Computed values

r2SCAN+rVV10 gives the reaction SiMe3* → SiMe2* + Me* (further dissociation; following SiMe3(NMe2) → SiMe3* + NMe2*; the grafted Si is bonded to three Ru of the surface) on adsorbate-free Ru(0001) (1.01 nm² cell) (remark: not checked against measurements) a reaction energy of -0.23 eV and a reaction energy for forming the product at the most favourable site found of -0.29 eV.
rev-vdW-DF2//r2SCAN+rVV10 predicts that the reaction MoO2Cl2 → MoO2Cl* + Cl* at a full inhibitor layer of methanesulfonic acid (bound by MeSO3H → CH3SO3* + ½ H2; 5.9 per nm²), less one molecule per cell, on clean molybdenum (110) surface (1.54 nm² cell) (remark: not checked against measurements; the inhibitors move aside, over an unknown barrier; the reference layer relaxed to a lower form) has a reaction energy to the adsorbed products, relative to the separated reactants of -0.49 eV.